First-principles data

When Zn7Cu3 [No. 12] is calculated with r²SCAN, the width of the hyperbolic region is 0.00 eV and the average interband dielectric loss factor ε″ over the 800–2500 nm band is 9.9. We ran r²SCAN on In3RhSc8 [No. 186] and found that its width of the hyperbolic region is 0.00 eV and its average interband dielectric loss factor ε″ over the 800–2500 nm band is 36. When Ba2Ga3Al [Fmmm] is calculated with r²SCAN, the width of the hyperbolic region is 0.00 eV and the average interband dielectric loss factor ε″ over the 800–2500 nm band is 23. We ran r²SCAN on Ga3ZnCu4Sr2 [No. 115] and found that its width of the hyperbolic region is 0.00 eV and its average interband dielectric loss factor ε″ over the 800–2500 nm band is 35. We ran r²SCAN on SnRh4La2As3 [No. 115] and found that its width of the hyperbolic region is 0.00 eV and its average interband dielectric loss factor ε″ over the 800–2500 nm band is 29. We ran r²SCAN on Ga5InAg6 [No. 12] and found that its width of the hyperbolic region is 0.00 eV and its average interband dielectric loss factor ε″ over the 800–2500 nm band is 38. We ran r²SCAN on Ga4IrRhLa2 [No. 38] and found that its width of the hyperbolic region is 0.00 eV and its average interband dielectric loss factor ε″ over the 800–2500 nm band is 31. When Al2CuZr6 [No. 189] is calculated with r²SCAN, the width of the hyperbolic region is 0.00 eV and the average interband dielectric loss factor ε″ over the 800–2500 nm band is 26. We ran r²SCAN on Al8Au3Ca3 [No. 12] and found that its width of the hyperbolic region is 0.00 eV and its average interband dielectric loss factor ε″ over the 800–2500 nm band is 36. When ZnPd4CaSb2 [No. 166] is calculated with r²SCAN, the width of the hyperbolic region is 0.23 eV and the average interband dielectric loss factor ε″ over the 800–2500 nm band is 23. We ran r²SCAN on Ni7Lu3B2 [No. 194] and found that its width of the hyperbolic region is 0.00 eV and its average interband dielectric loss factor ε″ over the 800–2500 nm band is 48. We ran r²SCAN on ZnRuY3 [No. 69] and found that its width of the hyperbolic region is 0.00 eV and its average interband dielectric loss factor ε″ over the 800–2500 nm band is 37. When Y3Pt2 [P-3m1] is calculated with r²SCAN, the width of the hyperbolic region is 0.00 eV and the average interband dielectric loss factor ε″ over the 800–2500 nm band is 26. When InCuPdLa [No. 160] is calculated with r²SCAN, the width of the hyperbolic region is 0.00 eV and the average interband dielectric loss factor ε″ over the 800–2500 nm band is 28. When Mg7Cu2Ga2 [C2/m] is calculated with r²SCAN, the width of the hyperbolic region is 0.00 eV and the average interband dielectric loss factor ε″ over the 800–2500 nm band is 75. We ran r2SCAN+rVV10 on CaIn3Bi2 [C2/c] and found that its width of the hyperbolic region is 0.00 eV and its average interband dielectric loss factor ε″ over the 800–2500 nm band is 74.